Calculated properties

crystal; symmetry; case; method; remark; result
reaction AlCpCl2* → AlCl2* + (Cp)* on Al/Co-terminated CoAl(110); -; -; harmonic transition-state theory on r2SCAN+rVV10//rev-vdW-DF2; "the same calculation in rev-vdW-DF2 missed its lab check on barriers; the energy of spin polarization is rev-vdW-DF2's; the slab's lower magnetic state isn't used"; "log10 of the forward rate coefficient in s⁻¹ at 200 °C 5.8; log10 of the forward rate coefficient in s⁻¹ at 300 °C 7.2; log10 of the forward rate coefficient in s⁻¹ at 400 °C 8.2; log10(k_rev/s⁻¹) at 300 °C, per site at unit coverages 10.1; log10 of the reactive sticking probability at 300 °C 0.0"
tungsten silicide; I4/mmm; randomly distributed W vacancies, c = 5.8/100 per lattice site, or 17% relative to W sites only; r2SCAN on PBEsol geometries; -; N(E_F) 0.12 states/(eV atom)
gaseous CF3SF5; -; name: trifluoromethylsulfur pentafluoride; ωB97M-V//ωB97X-D3(BJ); not checked against measurements; "adiabatic IP (cation fragments into a weakly bound complex) 10.28 eV; vertical electron detachment energy of the anion 3.94 eV"
InGaZnO4 (amorphous, low density, 5.53 g/cm³); -; "O atom (bonded to 2 In and 1 Zn; 2.86 Å from the defect) at an O vacancy (charge +2; the missing O was bonded to 3 In and 1 Ga; nearest metals Ga at 2.1 Å, In at 2.4 Å, In at 2.4 Å, In at 2.6 Å and In at 3.1 Å)"; HSE06 on r2SCAN geometries; "such values missed their lab check; a learned potential made the glass"; ¹⁷O C_Q 6.70 MHz